First-principles data

We ran rev-vdW-DF2//r2SCAN+rVV10 on the reaction O-H* + V(NMe2)4 → O-V(NMe2)3* + HNMe2 (first ligand exchange) on α-cristobalite SiO$_{2}$(101) with single silanols (one OH per surface Si) at 4.9 per nm² (lateral cell area of 1.63 nm²) (remark: not checked against measurements) and found that its adsorption energy before reaction (negative if bound) is -0.87 eV, its reaction energy (from the separated reactants to the separated products) is -0.93 eV, its reaction energy (from the separated reactants to the separated products, at the best site found) is -1.19 eV, its reaction energy (from the separated reactants to the adsorbed products, before desorption) is -1.09 eV and its desorption energy of the gaseous product is 0.16 eV.
When the etch step (*N)(*O)2SiF + H2O(g) → (*N)(*O)SiF(OH) + *OH (H2O breaking the Si-O back bond) on Si$_{2}$N$_{2}$O (amorphous, surface groups per nm²: 1.7 NH$_{2}$, 3.4 OH, 3.4 NH) (reacting Si with initial Si–F 1.59 Å, Si–O 1.62 and 1.62 Å and Si–N 1.70 Å, 1.62 Å bond cleaved, 1.18 nm² supercell) is calculated with r2SCAN+rVV10 (remark: not checked against measurements; one patch of a glass that a learned potential made; one site of one small amorphous model; the surface is metastable, as it has a lower form), the adsorption energy before reaction (negative if bound) is -0.84 eV.